compound & space group & case & method & remark & result \\
\hline
nickeline (nickel monoarsenide) & P6$_{3}$/mmc, No. 194 & (11-20) slab, d$_{slab}$ = 5.5 Å & revPBE+SOC & - & DOS near E$_{F}$ (about ±0.4 eV) 0.664 states/eV per atom \\
ordered PdSe$_{0.75}$S$_{1.25}$ & R3, No. 146 & I incorporated on the S sublattice (site 3 of 3), I doping level: 20% & rSCAN & - & DOS near E$_{F}$ (about ±0.4 eV) 0.588 states/eV per atom \\
ordered Si$_{1.5}$Sn$_{0.5}$C & Cmc2$_{1}$, No. 36 & - & r2SCAN & - & DOS near E$_{F}$ (about ±0.4 eV) 0.208 states/eV per atom \\
TaNbS2Se2 & P-6m2 & - & PBE+D3(BJ) & doubtful & DOS near E$_{F}$ (about ±0.4 eV) 0.669 states/eV per atom \\
ordered Ta$_{0.25}$Nb$_{0.75}$ & Fm-3m, No. 225 & - & r2SCAN+rVV10 & - & DOS near E$_{F}$ (about ±0.4 eV) 1.337 states/eV per atom \\
ordered Hf$_{0.6}$Ti$_{0.4}$N & R-3m, No. 166 & C incorporated on the N sublattice (site 2 of 3), C doping level: 6.67% & PBE & - & DOS near E$_{F}$ (about ±0.4 eV) 0.370 states/eV per atom \\
titanium monoboride (TiB) & Pnma, No. 62 & Hf incorporated on the Ti sublattice, Hf doping level: 12.5% & PBEsol & - & DOS near E$_{F}$ (about ±0.4 eV) 0.536 states/eV per atom \\
ordered Pt$_{2}$Ge$_{0.5}$Si$_{0.5}$ & C2/m, No. 12 & neutral antisite Pt on the Ge sublattice, supercell of 24 atoms & PBE & - & DOS near E$_{F}$ (about ±0.4 eV) 0.395 states/eV per atom \\
TiV3O8 & Immm & - & PBE & - & DOS near E$_{F}$ (about ±0.4 eV) 0.489 states/eV per atom; spin polarization near the Fermi level 89.05 %; max. atomic spin moment m$_{s}$ 0.806 μ_B \\
Ag-Cu-Al compound Ag$_{5}$Cu$_{2}$Al$_{5}$ & P3m1, No. 156 & - & LDA & - & DOS near E$_{F}$ (about ±0.4 eV) 0.355 states/eV per atom \\
WNbS$_{2}$Se$_{2}$ & P3m1, No. 156 & Bi incorporated on the Nb sublattice, site fraction 1/4 & GFN1-xTB (tight binding) & - & DOS near E$_{F}$ (about ±0.4 eV) 0.395 states/eV per atom \\
hexagonal hafnium diboride & - & - & r2SCAN & - & DOS near E$_{F}$ (about ±0.4 eV) 0.086 states/eV per atom \\